Simulation summary

[r2SCAN] tetragonal Ti4PdCu (P4/mmm): volume per atom = 15.6 Å³/atom
[r2SCAN] trigonal Ag6Cu3F14 (P3): volume per atom = 13.8 Å³/atom
[r2SCAN+rVV10] tetragonal Hg2IrF6 (P4_2/mnm): volume per atom = 19.6 Å³/atom
[r2SCAN] Sr3Cu2RhO9 (P-3m1): volume per atom = 11.7 Å³/atom
[r2SCAN] Ca3La2Ag9 (C222): volume per atom = 23.3 Å³/atom
[r2SCAN] orthorhombic Y2Rh2CuSi3 (Amm2): volume per atom = 17.1 Å³/atom
[r2SCAN+rVV10] K2NbBr6 (I4/mmm): volume per atom = 31.2 Å³/atom
[r2SCAN+U+rVV10] monoclinic MnAl2I4Br4 (C2/m): volume per atom = 34.8 Å³/atom